formula & space group & system & theory & result \\
\hline
Co2Ru5 & C2/m & - & r²SCAN & maximum local moment m_max 2.05 μB; unsigned degree of spin polarisation at EF 19 % \\
TaIr12In3B2 & R3m & - & r²SCAN & D_calc 18.21 g/cm^3; cohesive energy 6.59 eV per atom; density of states at the Fermi level 0.36 per eV per atom \\
BiNbReO6 & R3 & - & r²SCANh & net spin moment 0.00 Bohr magnetons per atom \\
TiVN2 & Fd-3m & double counting: following, bands: r2scan, kelvin: 600 & r²SCAN+DMFT at 600 K, paramagnetic & calculated paramagnetic-phase band gap from dynamical mean-field theory 0.0 eV \\
BiTiSiO5 & P21/c & - & r²SCAN+U+rVV10 & average volume per atom 12.9 Å³ per atom \\
HfNbMn4 & P63mc & - & r²SCAN & D_calc 8.87 g/cm^3; formation energy with respect to competing phases 0 meV atom⁻¹; cohesive energy 4.41 eV per atom; density of states at the Fermi level 0.71 per eV per atom \\
LaYCo2C2 & P-4m2 & - & r²SCAN & maximum local moment m_max 1.29 μB; saturation magnetic polarisation Js 0.00 T; unsigned degree of spin polarisation at EF 0.00 %; energy gain of the FM state over the most stable alternative spin configuration -75 meV per magnetic atom \\
CoNi2Cu & P4/mmm & - & r²SCAN & maximum local moment m_max 2.08 μB; saturation magnetic polarisation Js 0.87 T; unsigned degree of spin polarisation at EF 61 %; energy gain of the FM state over the most stable alternative spin configuration 54 meV per magnetic atom \\
Cu2Ni3S4 & P-3m1 & - & r²SCAN+rVV10 & average volume per atom 14.0 Å³ per atom \\
Mg3FeInN4 & P1 & - & r²SCAN & calculated lowest direct bandgap 1.02 eV \\
BAsO3 & R3 & - & r²SCAN+rVV10 & D_calc 3.33 g/cm^3; formation energy with respect to competing phases 83 meV atom⁻¹; cohesive energy 5.44 eV per atom \\
LiPdAg4 & C2/m & - & r²SCAN & modulus of elasticity in shear 33 GPa; tensile modulus 88 GPa \\